{"formula": "removal of NH₃ from gaseous SiF₄(NH₃) to leave SiF₄", "xc": "B2GP-PLYP-D3(BJ)//ωB97X-D3(BJ)", "remark": "not checked against measurements", "bond strength (BDE, 0 K) [eV]": 0.27}
{"formula": "gas-phase reaction GaF3(NH3) → GaF3 + NH3", "xc": "PBE0-D3(BJ)", "remark": "this method missed its lab check", "bond dissociation energy at 298 K (as an enthalpy) [kJ/mol]": 151.4, "ΔrS(298 K, 1 bar) [J/(mol K)]": 134}
{"formula": "free pair of neutral carbon and scandium atoms", "case": "lowest electronic state found, relative to the separate atoms", "xc": "scalar-relativistic MP2", "remark": "not checked against measurements", "E_int at R = 0.1 Å [eV]": 9322.1, "E_int at R = 0.125 Å [eV]": 6552.1, "E_int at R = 0.15 Å [eV]": 4842.0, "E_int at R = 0.2 Å [eV]": 2872.4, "E_int at R = 0.25 Å [eV]": 1811.1, "E_int at R = 0.3 Å [eV]": 1197.6}
{"formula": "Ge(001)-(2×1):Cl", "case": "reaction GeH4(g) + Cl* → H* + GeH3Cl(g) (exchange with a surface group; the two bonds swap partners) at a surface Sn atom next to Ge, 2.56 nm² cell", "xc": "r2SCAN+rVV10", "H-Sn internuclear distance across the new bond in the optimized product structure [Å]": 1.70}
{"formula": "clean (001) surface of C54-TiSi₂", "case": "(ethylcyclopentadienyl)(pyrrolyl)ruthenium adsorbed, 1.57 nm² cell", "xc": "transition-state theory on r2SCAN+rVV10", "remark": "not checked against measurements; the adsorbed molecule has a nearly broken bond; the slab has a lower form", "E_a(molecular desorption, 250 °C) in the Arrhenius rate law [eV]": 4.31, "lg(A/s⁻¹) for desorption of the undissociated molecule, T = 250 °C": 18.6, "common logarithm of k_des in s⁻¹ for the molecularly adsorbed species leaving intact at 150 °C": -32.8, "common logarithm of k_des in s⁻¹ for the molecularly adsorbed species leaving intact at 250 °C": -22.9, "common logarithm of k_des in s⁻¹ for the molecularly adsorbed species leaving intact at 350 °C": -16.3, "common logarithm of k_des in s⁻¹ for the molecularly adsorbed species leaving intact at 450 °C": -11.5}
{"formula": "gaseous diisopropyltellurium (Te(iPr)2)", "case": "C atom (bonded to H, 2 C and Te; one of 2 alike), isolated molecule", "xc": "r2SCAN on r2SCAN+rVV10 geometries", "Bader atomic charge q(C) in the electronic ground state [e]": -0.20, "final-state Bader charge of C, including the core-hole charge [e]": -1.11}
{"formula": "(NH₂ + H)/Si(100)-(2×1) (one pair per dimer, all NH₂ on one side of the row)", "case": "Cl atom (in Cl3Hf; bonded to Hf; one of 3 alike) of the adsorbed product of the step N-H* + HfCl4 → N-HfCl3* + HCl, coverage 0.85 per nm²", "xc": "r2SCAN ΔSCF on r2SCAN+rVV10 geometries", "remark": "its lab check passed, but had no case like this; the product may have lower forms", "chlorine 2p3/2 ionisation energy referred to the adsorbate-free surface's vacuum level after calibration against a single measured line [eV]": 202.58}
{"formula": "Ir self-diffusion along the Σ3 (112)[1-10] symmetric tilt grain boundary in fcc Ir", "xc": "r²SCAN", "remark": "this method missed its lab check", "activation energy for diffusion along [11̄0] (including any defect formation energy) [eV]": 3.07, "activation energy for diffusion along [111̄] (including any defect formation energy) [eV]": 2.66, "minimum activation energy over directions, referenced to bulk diffusion [eV]": -1.66}
{"formula": "adsorbate-free (111) surface of CoSi₂ with Si/Co/Si as its top three atomic layers", "case": "surface Si atom (bonded to 3 Co and Si, and to C of the adsorbate; level with the adsorbate-free surface's top heavy atom; one of 2 alike) beside intact adsorbed C2H2, coverage 0.91 per nm²", "xc": "r2SCAN+rVV10", "min. Si-Co bond distance [Å]": 2.25, "maximum bond distance r_max(Si–Co) [Å]": 2.35, "Si–Si bond length [Å]": 2.57, "Si–C bond length to the adsorbate [Å]": 1.87}
{"formula": "F₂ adsorbate on a bare m-HfO₂(1̄11) slab", "case": "coverage 0.76 per nm², reacted: split into 2 × F (on Hf), 1 F-F bond opened", "xc": "r2SCAN+rVV10", "net atomic (Bader) charge on the original adsorbate atoms [e]": -1.54, "vacuum level shift upon adsorption [eV]": 0.27}
{"formula": "AlN(0001) with a mixed 3:1 NH₂:NH₃ termination, one group on every top Al atom", "case": "(dimethylamino)trimethylsilane adsorbed, 1.00 nm² cell", "xc": "transition-state theory on ωB97M-V//r2SCAN+rVV10", "remark": "not checked against measurements; the polar slab has an unscreened field", "E_a(molecular desorption, 250 °C) in the Arrhenius rate law [eV]": 0.56, "common logarithm of k_des in s⁻¹ for the molecularly adsorbed species leaving intact at 150 °C": 10.6, "common logarithm of k_des in s⁻¹ for the molecularly adsorbed species leaving intact at 250 °C": 11.9, "common logarithm of k_des in s⁻¹ for the molecularly adsorbed species leaving intact at 350 °C": 12.8}
{"formula": "amorphous In-Ga-Zn oxide (In:Ga:Zn = 4:2:3)", "case": "In atom (bonded to 5 O at 2.03 to 2.31 Å), defect-free, quenched sample 4", "xc": "r²SCAN", "remark": "such values missed their lab check, which had only other elements; a learned potential made the glass", "¹¹⁵In C_Q [MHz]": 237, "EFG asymmetry parameter η": 0.83}
{"formula": "amorphous In-Ga-Zn oxide (In:Ga:Zn = 3:1:2)", "case": "Zn atom (neighbours O at 1.87, 1.97, 1.98 and 2.01 Å; nearest metal Zn at 2.85 Å), defect-free, quenched sample 5", "xc": "r²SCAN", "remark": "not checked against measurements; a learned potential made the glass", "initial-state contribution to the Zn 1s binding energy shift from the average over Zn atoms in the defect-free film [eV]": -0.06}
{"formula": "a-SiO₂ with an OH site density of 4.1 sites/nm²", "case": "triethylaluminium adsorbed, 1.45 nm² cell", "xc": "rev-vdW-DF2//r2SCAN+rVV10", "remark": "not checked against measurements; one patch of a glass that a learned potential made; the slab has a lower form", "molecular E_ads, negative for exothermic adsorption [eV]": -1.03}
{"formula": "hydroxylated α-Al2O3(0001), with 15.3 bridging OH per nm²", "case": "band of the O-H stretch of hydrogen-bonded OH bonded to two Al and Mo (the lower in wavenumber of 2 such; one mode per cell) at the reacting site after the step O-H* + MoOCl4 → O-MoOCl3* + HCl, 1.4 nm² cell", "xc": "PBEsol", "remark": "not checked against measurements; the product may have lower forms", "out-of-plane IR intensity per cell [km/mol]": 2.6}
{"formula": "MoO₂(NH₂)Cl₂* → MoO₂(NH₂)Cl* + Cl* on the Mo/N-terminated β-Mo₂N(001) surface", "xc": "rev-vdW-DF2", "remark": "this method missed its lab check", "forward activation barrier from the adsorbed reactant [eV]": 0.09}
{"formula": "β-Si₃N₄", "case": "Rh replacing Si, net spin 0 μB at charge -3 and 1 μB at charge -4", "xc": "r²SCAN", "remark": "one charge is never the lowest (negative U); the spin is unsure; an unsure charge correction; such energies were too low in their lab check", "classical (Franck-Condon) emission energy for radiative electron capture at charge -3 [eV]": 0.13, "Franck-Condon photoionization energy for electron release from charge -4 [eV]": 2.12, "vertical photoluminescence energy for hole capture at charge -4 [eV]": 2.87, "vertical absorption energy for exciting a valence band electron to the defect at charge -3 [eV]": 4.86}
{"formula": "non-crystalline SiO₂ with 1 mol of OH per 6 mol of Si (simulation cell Si₃₆O₇₅H₆)", "case": "reaction Si-OH + HF → Si-F + H2O of one molecule with one Si-OH bond, at one 1.62 Å bond picked for a low transition state, with the attacked Si bonded to 4 O, and the leaving O to 1 H and 1 Si at an angle of 118° to the bond", "xc": "r2SCAN+rVV10", "remark": "not checked against measurements; the glass is a bond-switching model", "pre-reactive complex energy relative to the separated reactants (free molecule and empty glass) [eV]": -0.62}
{"formula": "dissociation of adsorbed O₂ into 2 O adatoms on Rh(111) with CH₂CHCH₂ preadsorbed at 2.0 nm⁻²", "case": "1.01 nm² cell", "xc": "harmonic transition-state theory on rev-vdW-DF2", "remark": "this method missed its lab check on clean surfaces' barriers; any barrier to entering the layer is left out", "base-10 logarithm of the reaction probability per incident gas molecule at 300 °C, if not blocked by the layer": 0.0}
{"formula": "a-In–Ga–Zn–O with cation ratio In:Ga:Zn = 5:1:6", "case": "6 Ga atoms, defect-free, quenched sample 3", "xc": "r2SCAN with semicore states", "remark": "such values missed their lab check; a learned potential made the glass", "mean absolute ⁷¹Ga NQCC (C_Q) over all Ga nuclei [MHz]": 19.5, "average magnitude of C_Q(⁷¹Ga) for the 5 Ga atoms bonded to 4 O [MHz]": 20.6}
{"formula": "t-ZrO₂", "case": "Mo replacing Zr", "xc": "DD-RSH-CAM", "PL FWHM (300 K, electron capture, initial charge +2) [eV]": 0.76}
{"formula": "amorphous GaZnO_x (Ga/Zn = 1/1)", "case": "O atom (bonded to 3 Ga; 2.50 Å from the defect) at interstitial H (charge -1; as H on metal; nearest metals Zn at 1.6 Å, Zn at 1.9 Å, Ga at 2.2 Å, Ga at 3.0 Å and Ga at 3.1 Å)", "xc": "LAK on r2SCAN geometries", "remark": "such values missed their lab check; a learned potential made the glass; usually not the lowest form at this charge", "electric quadrupole coupling constant C_Q of the O-17 nucleus [MHz]": 6.15}
{"formula": "the first transition state in the aqueous cleavage of the Si-O bond of Si(OH)3-OSO2OH (a cluster model of SiO2 in sulfuric acid) by OH⁻", "case": "3 further explicit waters, etchant at 1 mol/L, associative path; at this point: Si-O forms", "xc": "ωB97M-V/SMD//B3LYP-D4", "Wiberg bond order (WBO) of the silicon–oxygen bond to the leaving group": 0.58, "IAO-derived charge of the silicon center [e]": 1.89, "IAO charge q(O) of the leaving atom [e]": -0.95, "Wiberg index of the developing Si···O bond": 0.20}
{"formula": "interstitial O in amorphous In-Ga-Zn oxide (In:Ga:Zn = 3:2:1)", "case": "at a site where it rests at charge 0 as a peroxide ion, with O bonded to In at 2.12 Å, In at 2.18 Å, and O bonded to In at 2.19 Å, In at 2.25 Å, Fermi level at the conduction band minimum, against ½O2", "xc": "r²SCAN", "remark": "a learned potential made the glass; not checked against measurements, and a related check on crystals missed; a single hole may be bound too weakly; one site in one model; includes a lasting rearrangement of the glass", "E_form, charge state -1 [eV]": 0.20}
{"formula": "Si₂N₂O", "sg": "Cmc2₁", "case": "Zn replacing Si, charge 0, spin 1, about C1 symmetry, nucleus: Si with 1 O at 1.62 Å and 3 N at 1.71 to 1.74 Å, 1.74 Å from the atom with the most spin, mean of 2 alike", "xc": "r2SCAN on HSE06 geometries", "remark": "the isotropic part lacks core polarization", "²⁹Si a_iso [MHz]": 12.9, "axial spin-dipolar term b of the ²⁹Si A-tensor (A∥ = a_iso + 2b) [MHz]": 0.12}
{"formula": "fluorinated bixbyite In2O3(111), with 3.4 F per nm²", "case": "reaction In* + 3 F* + pyridine(g) → In vacancy + InF3(py)(g) (py = pyridine) at a top In atom (originally bonded to 3 O and 3 F), 1.78 nm² cell", "xc": "rev-vdW-DF2//r2SCAN+rVV10", "remark": "not checked against measurements", "net reaction energy per atom removed [eV]": 4.02}
{"formula": "wz-GaN:Ca,Si with 4.17% Ca and 4.17% Si as percentages of all cation sites", "case": "stress-free, one quasi-random Ga44Ca2Si2N48 cell, lowest unconstrained path found for polarization reversal in 48 formula units", "xc": "LDA", "remark": "not checked against measurements", "polarisation switching barrier [meV per formula unit]": 111.0}
{"formula": "the gas-phase dissociation Rh(C5Me5)(CO)2 → Rh(CO)2 + C5Me5", "xc": "PBE0-D3(BJ)//ωB97X-D3(BJ)", "remark": "not checked against measurements", "bond strength (BDE, 0 K) [eV]": 3.59}
{"formula": "gaseous SnF3(NH2)⁺", "case": "doublet, cation of: amidotrifluorotin", "xc": "ωB97X-D3(BJ)", "Hirshfeld atomic charge of Sn [e]": 1.09, "q_Hirshfeld per F atom [e]": -0.20, "Hirshfeld charge of the amido ligand [e]": 0.49, "Hirshfeld spin population on the Sn atom": 0.04, "per-atom F Hirshfeld spin population": 0.00, "Hirshfeld-integrated spin density on the amide (NH2) ligand": 0.96}
{"formula": "the gas-phase ligand exchange SiH(CH3)3 + Zn(C2H5)2 → Si(CH2CH3)(CH3)3 + ZnH(C2H5)", "xc": "ωB97X-D3(BJ)", "reaction entropy ΔS_r (298 K, 1 bar) [J/(mol K)]": -4.1, "ΣZPE(products) − ΣZPE(reactants) [kJ/mol]": -2.1}
{"formula": "an isolated pair of neutral Fe and Mo atoms", "case": "lowest electronic state found, head-on collision, by centre-of-mass energy", "xc": "scalar-relativistic MP2", "remark": "not checked against measurements; less sure, as one determinant describes the pair poorly", "minimum internuclear distance at a collision energy of 100 eV [Å]": 0.988}
{"formula": "gas-phase dissociation WOCl4(SMe2)⁺ (in loosely held pieces) → WCl4(SMe2) + O⁺", "xc": "ωB97M-V//ωB97X-D3(BJ)", "remark": "not checked against measurements; DFT may falsely share the charge between the ion's pieces", "energy change on dissociation at 0 K [eV]": 10.40}